NaBiTe$_{2}$ (R$\bar{3}$m)
functional: PBEsol
PBEsol share of the thermal expansion from γ > 0 modes offset by γ < 0 modes at 300 K: 5 %